Simulation summary

When Ca2Cu2Zn15 [No. 166] is calculated with r²SCAN, the DOS(EF) is 0.30 per eV per atom.

When Zr2MoIr [No. 123] is calculated with r²SCAN, the ρλ product along the least favorable axis is 11.8 ×10⁻¹⁶ Ω m².

We ran r²SCAN on HgGaAlS4 [I-4] and found that its me* (∥ ab) is 0.21 m_e and its effective mass of electrons along the crystallographic c axis is 0.34 m_e.

We ran r²SCAN shifted to the HSE06 gap on Ac2Ti2O5S2 [No. 139] and found that its long-wavelength index of refraction is 2.35, its high-frequency dielectric constant ε∞ is 5.54, its real part of the complex refractive index at 589 nm is 2.50, its birefringence in the long-wavelength limit is 0.009, its birefringence Δn at 589 nm is 0.011 and its threshold energy for direct absorption of 1 per micrometer is 2.66 eV.

When Ti4Pt2Cu3 [P-3m1] is calculated with r²SCAN, the ħω_p is 2.82 eV, the r.m.s. Fermi speed is 2.41 ×10⁵ m/s, the ρ0 × λ is 16.5 ×10⁻¹⁶ Ω m², the lowest plasma frequency ωp is 2.02 eV, the highest plasma frequency ωp in any direction is 3.14 eV and the ρ × λ (best axis) is 13.8 ×10⁻¹⁶ Ω m².

When CsFe2GeI8 [No. 1] is calculated with r²SCAN+U+rVV10, the Ge quadrupolar coupling constant CQ (absolute value) is 7.89 MHz and the max. NQR freq. (Ge) is 1.22 MHz.

When Ti5Nb5As6 [Amm2] is calculated with r²SCAN, the number of 3d electrons per titanium atom in filled states is 3.1, the Ti 3d-band center vs. EF (occupied states) is -2.06 eV, the number of 4d electrons per niobium atom in filled states is 4.4, the Nb 4d-band center vs. EF (occupied states) is -2.40 eV, the number of 4s electrons per arsenic atom in filled states is 1.5 and the As 4s-band center vs. EF (occupied states) is -12.43 eV.

When Ba2Sc2Sb2As [No. 139] is calculated with r²SCAN+rVV10, the number of 5p electrons per barium atom in filled states is 6.0, the Ba 5p-band center vs. EF (occupied states) is -14.69 eV, the number of 3d electrons per scandium atom in filled states is 1.8, the Sc 3d-band center vs. EF (occupied states) is -2.76 eV, the number of 5s electrons per antimony atom in filled states is 1.7 and the Sb 5s-band center vs. EF (occupied states) is -9.50 eV.

We ran r²SCAN+rVV10 on BaCa2SbAs [P4mm] and found that its pressure derivative of the band gap is -29.7 meV/GPa, its computed volume deformation potential of the band gap aV is 0.81 eV, its computed aV (lowest direct gap) is 0.82 eV and its B is 27.3 GPa.

When CsMgMn2I8 [R-3] is calculated with r²SCAN+U+rVV10, the mean Bader effective charge QB of Cs is 0.85 e, the mean Bader effective charge QB of Mg is 1.68 e, the mean Bader effective charge QB of Mn is 1.16 e and the mean Bader effective charge QB of I is -0.61 e.

We ran r²SCAN on VNi5Ir6 [No. 71] and found that its atomic volume is 12.6 Å^3/atom.

When K2Ca2SbP [No. 99] is calculated with r²SCAN+rVV10, the nearest-neighbour Ca–P distance is 2.90 Å, the nearest-neighbour Ca–Sb distance is 3.11 Å, the nearest-neighbour K–Sb distance is 3.37 Å and the nearest-neighbour K–P distance is 3.41 Å.

When CsRbMn2Cl6 [No. 194] is calculated with r²SCAN+U+rVV10, the number of 3p electrons per chlorine atom in filled states is 5.7 and the mean energy of the filled chlorine 3p states measured from the valence band edge is -2.04 eV.

We ran r²SCAN on Pd6Sn2Ge [No. 189] and found that its number of 4d electrons per palladium atom in filled states is 9.4, its Pd 4d-band center vs. EF (occupied states) is -3.15 eV, its number of 5s electrons per tin atom in filled states is 1.4, its Sn 5s-band center vs. EF (occupied states) is -8.12 eV, its number of 5p electrons per tin atom in filled states is 2.6 and its Sn 5p-band center vs. EF (occupied states) is -3.79 eV.

We ran r²SCAN+rVV10 on RbKZn2P2 [No. 164] and found that its effective mass of holes in the a–b plane is 0.31 m_e and its c-axis hole mass mh,c is 8.5 m_e.

When RbMnInI4 [P21/m] is calculated with r²SCAN+U+rVV10, the energy above the convex hull is 34 meV per atom, the calculated density is 4.38 g/cm3 and the ΔEf with SOC is -0.953 eV per atom.